DFT results

formula  symmetry  system  functional  ¹⁷O HFC principal value A_ii (lowest in magnitude) [MHz]  ¹⁷O A-tensor eigenvalue of intermediate magnitude [MHz]  ¹⁷O principal hyperfine coupling constant (largest in magnitude) [MHz]  core-polarization contribution to the ¹⁷O isotropic hyperfine coupling constant [MHz]
α-quartz silica  -  (P_Si–V_Si) defect complex, charge 0, spin 1/2, about C1 symmetry, nucleus: O with 1 O at 1.33 Å and 1 Si at 1.69 Å, part of the defect, 1.33 Å from the atom with the most spin  hybrid DFT (HSE06)  21.5  25.6  -123  37.7
monoclinic HfO2  P21/c  W on Hf's site, charge 0, spin 1, about C1 symmetry, nucleus: O with 1 W at 2.14 Å and 3 Hf at 2.16 to 2.24 Å, 2.14 Å from the atom with the most spin  hybrid DFT (HSE06)  0.85  -3.44  5.20  1.51